Calculations on Sn$_8$Fe$_7$NiCu$_{16}$Se$_{32}$ (space group Cm, monoclinic) with r2SCAN yield an incompressibility of 64 GPa.